Simulation summary

Compound; Space group; System; Functional; Result; measured
Ga2YSi2; P-3m1; -; HSE06; lowest zone-center optical phonon frequency (negative if imaginary) 99.10 cm^-1; -
BeHgZnSe3; Imm2; on the lattice of BeHgZnS3; PBEsol; lowest zone-center optical phonon frequency (negative if imaginary) -28.97 cm^-1; -
ordered SnS0.8Te0.2; R-3m; cell parameters taken from Pb5S4Te; PET-OMat-S (machine-learned potential); lowest zone-center optical phonon frequency (negative if imaginary) -95.20 cm^-1; -
BeInAlSe4; I-4; -; PET-OMAD-S (machine-learned potential); lowest zone-center optical phonon frequency (negative if imaginary) 75.20 cm^-1; -
wolframite-type scandium tantalate; P2/c; ε_biax = +0.75% in the (010) plane; HSE06; lowest zone-center optical phonon frequency (negative if imaginary) 116.5 cm^-1; -
BaCuZnIn; R3m; -; PBEsol; "lowest zone-center optical phonon frequency (negative if imaginary) 63.48 cm^-1; 300 K lattice-scattering resistivity in the basal plane 27.64 μΩ cm; 300 K lattice-scattering resistivity along c 80.45 μΩ cm; electron-phonon coupling constant λ 0.684; mean free path of electrons at 300 K 5.586 nm"; -
Ca4SbTe2Cl; I4/mmm; -; LDA; lowest zone-center optical phonon frequency (negative if imaginary) 47.58 cm^-1; -
WCd2MgO6; R3; -; PET-OMat-S (machine-learned potential); lowest zone-center optical phonon frequency (negative if imaginary) 19.71 cm^-1; -
Al4N3P; P-43m; at 12 GPa; PBEsol; "lowest zone-center optical phonon frequency (negative if imaginary) 232.8 cm^-1; orientation-averaged phonon thermal conductivity at 300 K 79.60 W/(m K); mean phonon thermal conductivity κph at 300 K, excluding phonon-isotope scattering 79.63 W/(m K)"; -
YBaF5; P4/mmm; -; PBEsol; "lowest zone-center optical phonon frequency (negative if imaginary) 89.30 cm^-1; average ε∞ 2.735; mean long-wavelength refractive index 1.654; birefringence (ne − no) -0.025"; -
NbCsNa2O4; I-42m; ε_biax = -1% in the (001) plane; r2SCAN+D3(BJ); "lowest zone-center optical phonon frequency (negative if imaginary) 91.83 cm^-1; average ε∞ 2.878; mean long-wavelength refractive index 1.696; birefringence (ne − no) 0.016"; -
ordered GaP0.5As0.25Sb0.25; P3m1; -; GFN1-xTB (tight binding); lowest zone-center optical phonon frequency (negative if imaginary) 30.65 cm^-1; -
PdRb2H6; Fm-3m; under uniaxial strain of -1.6% in the [110] direction; PBEsol; "lowest zone-center optical phonon frequency (negative if imaginary) 74.77 cm^-1; average ε∞ 2.860; mean long-wavelength refractive index 1.691"; -
cadmium gallium selenide (CdGa2Se4); P-42m; cell parameters taken from ZnGa2Se4; PBEsol; lowest zone-center optical phonon frequency (negative if imaginary) 54.87 cm^-1; -
ordered K0.25Rb0.75ClF; Amm2; +5.4% [001]/[100] shear strain; PBEsol; lowest zone-center optical phonon frequency (negative if imaginary) 48.07 cm^-1; -
NiLaAs; P63/mmc; -; HSE06; lowest zone-center optical phonon frequency (negative if imaginary) 89.01 cm^-1; -
SnCGeSi5; Pmm2; -; HSE06; lowest zone-center optical phonon frequency (negative if imaginary) 72.90 cm^-1; -
lead monoxide (PbO); P63mc; -; vdW-DF; lowest zone-center optical phonon frequency (negative if imaginary) 10.33 cm^-1; -
PbNiCoCd; F-43m; -; r²SCAN; lowest zone-center optical phonon frequency (negative if imaginary) 115.2 cm^-1; -
AlIn2Y2N5; R-3m; -; r²SCAN; lowest zone-center optical phonon frequency (negative if imaginary) 77.73 cm^-1; -
ordered Ga0.5Al0.5P0.75Sb0.25; P3m1; -; PET-OMAD-S (machine-learned potential); lowest zone-center optical phonon frequency (negative if imaginary) 42.85 cm^-1; -
Ca2PCl; R-3m; -; PBEsol; "lowest zone-center optical phonon frequency (negative if imaginary) 95.95 cm^-1; average ε∞ 5.745; orientation-averaged phonon thermal conductivity at 300 K 2.317 W/(m K); lattice thermal conductivity perpendicular to the c axis at 300 K 2.692 W/(m K); c-axis lattice thermal conductivity at 300 K 1.567 W/(m K); mean phonon thermal conductivity κph at 300 K, excluding phonon-isotope scattering 2.356 W/(m K)"; -
SrZn3O4; Pm-3m; -; rigid-ion Morse (force field); lowest zone-center optical phonon frequency (negative if imaginary) -168.6 cm^-1; -
Al6P5As; P3m1; under 1 GPa pressure; r²SCAN; "lowest zone-center optical phonon frequency (negative if imaginary) 59.80 cm^-1; orientation-averaged phonon thermal conductivity at 300 K 59.87 W/(m K); lattice thermal conductivity perpendicular to the c axis at 300 K 73.07 W/(m K); mean phonon thermal conductivity κph at 300 K, excluding phonon-isotope scattering 59.87 W/(m K)"; -
CaBa2S3; Immm; -; MACE-MPA-0 (machine-learned potential); lowest zone-center optical phonon frequency (negative if imaginary) 53.09 cm^-1; -
PbIn2CaBr6; R3; under uniaxial strain of -1.5% in the [0001] direction; r²SCAN; "lowest zone-center optical phonon frequency (negative if imaginary) 31.10 cm^-1; average ε∞ 4.012; mean long-wavelength refractive index 2.003; birefringence (ne − no) -0.050"; -
AuAg2Nb; I4/mmm; -; r²SCAN; lowest zone-center optical phonon frequency (negative if imaginary) 108.0 cm^-1; -
ZnSeF; C2; -; HSE06; lowest zone-center optical phonon frequency (negative if imaginary) 63.25 cm^-1; -
hexagonal diamond silicon; P63/mmc; ε_biax = +3% in the (10-10) plane; PBEsol; "lowest zone-center optical phonon frequency (negative if imaginary) 105.7 cm^-1; orientation-averaged phonon thermal conductivity at 300 K 89.53 W/(m K); lattice thermal conductivity perpendicular to the c axis at 300 K 93.16 W/(m K); c-axis lattice thermal conductivity at 300 K 82.28 W/(m K); mean phonon thermal conductivity κph at 300 K, excluding phonon-isotope scattering 94.17 W/(m K)"; "unstrained Si (Fd-3m): thermal conductivity 150 W/(m K) (bulk); unstrained Si (diamond, Fd-3m): thermal conductivity 148 W/(m K) (300 K), thermal conductivity 148 W/(m K)"
MAX-phase GaMo2C; -; under uniaxial strain of -2% in the [1-100] direction; PBEsol; lowest zone-center optical phonon frequency (negative if imaginary) 79.70 cm^-1; -
CsPOBrCl3; P1; -; r²SCAN; lowest zone-center optical phonon frequency (negative if imaginary) 33.66 cm^-1; -
Al3N2Sb; P3m1; on the lattice of Al3N2As; PBEsol; lowest zone-center optical phonon frequency (negative if imaginary) 50.02 cm^-1; -